DFT results

crystal	case	method	remark	result
clean α-Al2O3(0001) slab	surface Al atom (bonded to 3 O, and to I of the adsorbate; 0.4 Å above the adsorbate-free surface's top heavy atom; one of 3 alike) beside reacted HfI4 (split into HfI3 (on Al and O) and I (on Al)), areal coverage of 0.73 per square nanometer	r2SCAN ΔSCF on r2SCAN+rVV10 geometries	its lab check passed, but had no case like this; its calibration, in a metal, may not carry over; other products may be lower	Al 2p3/2 BE (vs. E_vac of the adsorbate-free surface, one-point calibration to experiment) 79.05 eV
clean RuAl(110) slab	surface Al atom (bonded to 6 Ru and 4 Al, and to Cl of the adsorbate; level with the adsorbate-free surface's top heavy atom) beside adsorbed atomic Cl, areal coverage of 1.00 per square nanometer	r2SCAN ΔSCF on r2SCAN+rVV10 geometries	its lab check passed, but had no case like this; its calibration, in a metal, may not carry over	E_B(Al 2p3/2) (E_F = 0, calibrated to one experimental line) 72.29 eV